* hexagonal SrPd6Si4 (space group #187), neutral interstitial O, 33-atom cell: hybrid DFT (HSE06) electronic density of states near the Fermi level (within about 0.4 eV) 0.285 states/eV per atom
* Zr2NiAu3Al2 (space group P3m1), neutral Al-on-Ni antisite, 32-atom cell: r2SCAN-L electronic density of states near the Fermi level (within about 0.4 eV) 0.468 states/eV per atom
* hexagonal Mn6Ga5 (space group #194), substitutional Al on the Ga site (next to 9 Mn), 1 in 20: DFT (PBEsol) electronic density of states near the Fermi level (within about 0.4 eV) 0.743 states/eV per atom, near-EF spin polarization 20.86 %, total magnetic moment per cell 46.11 Bohr magnetons, largest atomic spin magnetic moment 2.356 Bohr magnetons
* orthorhombic MgScAu2Si2 (space group #38), substitutional Ge on the Si site, 1 in 8: DFT (PBEsol) electronic density of states near the Fermi level (within about 0.4 eV) 0.304 states/eV per atom